Computed values

When Ti4TaAl5(110) surface (space group P4/mmm, #123) (film thickness 5.9 Å) is calculated with r2SCAN meta-GGA, the workfunction is 4.13 eV.

When HfTiZnGa (space group I-4m2, #119) is calculated with r2SCAN meta-GGA, the a-axis length is 4.143 angstrom and the c-axis lattice parameter is 7.737 angstrom.

When Pt substituting for Fe in FeGa3 (space group P42/mnm) (1 in 8) is calculated with PBEsol+DMFT, the max. long-lived d moment (PM state) is 0.412 μB and the largest instantaneous d-shell moment m_inst is 1.665 μB.

When a neutral hydrogen-site vacancy (VH) (site 1 of 2) in CaP2O4H4 (space group C2/c, #15) (66-atom supercell, referenced to the pure elements) is calculated with DFT-LDA (remark: doubtful: it includes the strain energy of another functional's geometry), the E_f is 1.74 eV.

When a (001)-oriented film of thulium (roughly 8 Å in thickness, outermost Tm sites occupied by Y) is calculated with LDA (VWN) (remark: doubtful), the net magnetization is 0.20 Bohr magnetons per atom.

We ran r2SCAN meta-GGA on a substitutional magnesium impurity at the silver site (MgAg) in NaY2AgSe4 (space group P2/m, #10) (substitution level 1/4) and found that its computed width of the largest electronic gap close to EF is 1.849 eV and its computed E_gap (HOMO-LUMO) is 0.000 eV.

We ran rVV10 on a substitutional zinc impurity at the hafnium site (ZnHf) (10-fold site) in Hf3Te2 (space group I4/mmm, #139) (substitution level 1/15) and found that its substitution energy E_sub is 0.89 eV.

We ran HSE06 hybrid DFT on a substitutional selenium impurity at the arsenic site (SeAs) (site 2 of 3) in In4Al3P4As3 (space group Cm, #8) (substitution level 1/9) and found that its computed width of the largest electronic gap close to EF is 1.553 eV and its computed E_gap (HOMO-LUMO) is 0.000 eV.

We ran r2SCAN meta-GGA on a substitutional chlorine impurity at the oxygen site (ClO) (site 4 of 6) in zirconium tungstate (space group Pmn2_1, #31) (substitution level 1/32) and found that its total magnetization of the cell is 1 μB and its largest local spin magnetic moment μ_spin is 0.377 μB.

We ran HSE12s on the (100) surface of HfAu4Ga (space group Cmmm) (7.3 Å film) (remark: doubtful: it includes the strain energy of another functional's geometry) and found that its surface energy γ is 1.09 J m⁻².

We ran PBEsol+DMFT on MnNiSe2(10-10) surface (space group P-3m1, #164) (film thickness 12.6 Å) and found that its computed band gap is 0.00 eV.

When Ba2SrCa (space group R3m, #160) is calculated with HSE06 hybrid DFT, the average DOS within approximately ±0.2 eV of the Fermi level is 1.081 states/eV per atom and the average Fermi velocity is 2.878 10⁵ m/s.

We ran DFT-LDA on Pb4Cd2O4Br3Cl (space group P1, #1) (remark: doubtful: it includes the strain energy of another functional's geometry) and found that its Pb2CdO2Cl2–Pb2CdO2Br2 mixing energy (C2/m endmembers as reference) is 1.453 meV atom⁻¹.

We ran r2SCAN meta-GGA on Mg2Pt4Pd2B(101) surface (space group I4/mmm, #139) (film thickness 13.9 Å) and found that its workfunction is 4.97 eV.

We ran r2SCAN meta-GGA on In3Ga2P5(100) surface (space group C2, #5) (film thickness 9.0 Å) and found that its surface energy γ is 1.20 J m⁻².

We ran PBE0@PBE on a neutral helium interstitial defect (He_i) in magnesium telluride (space group Imm2, #44) (+0.5% biaxial strain in the (110) plane, 32-atom supercell) and found that its computed width of the largest electronic gap close to EF is 3.958 eV and its computed E_gap (HOMO-LUMO) is 3.958 eV. Experiment gives undoped MgTe (phase not stated) a band gap of 3.49 eV.

When a sheet of Re2SSe3 (space group P-1) (2 layers) is calculated with r²SCAN+D3(BJ), the ionization potential (IP) is 5.50 eV.

When Ti2Te(110) surface (space group I4/mmm, #139) (film thickness 12.3 Å) is calculated with mBEEF, the computed band gap is 0.00 eV.

We ran DFT (PBEsol) on CaPb(110) surface (space group P4/mmm, #123) (film thickness 20.1 Å) (remark: doubtful) and found that its surface energy γ is 0.55 J m⁻².

We ran r2SCAN meta-GGA on Pd2Co2Ni2Ge3 (space group Amm2, #38) and found that its a-axis length is 3.583 angstrom, its ρ is 9.372 g cm⁻³, its average distance from each atom to its closest neighbor is 2.391 angstrom and its mean nearest-neighbour (NN) distance of germanium for a coordination number of 9 is 2.479 angstrom.

When a neutral Zr vacancy (site 3 of 3) in Zr5C4N (space group C2/m) (30-atom cell, from the pure elements) is calculated with r²SCAN+D3(BJ), the E_f is 9.37 eV.

When Pt substituting for Ni in Ta2Rh5Ni (space group Pbam) (1 in 4) is calculated with r²SCAN+rVV10, the average DOS within approximately ±0.4 eV of the Fermi level is 0.587 states/eV per atom.

When a neutral sulfur-site vacancy (VS) (site 3 of 7) in W3SnS7Se (space group P3m1, #156) (36-atom supercell, referenced to the pure elements) is calculated with r²SCAN+SOC (remark: doubtful: it includes the strain energy of another functional's geometry), the E_f is -1.24 eV.

We ran PET-MAD-S 1.6 (machine-learned potential) on neutral interstitial hafnium (Hf_i) in HfTiMo2N2 (space group Pm, #6) (24-atom supercell, referenced to the pure elements) and found that its E_f is 7.21 eV.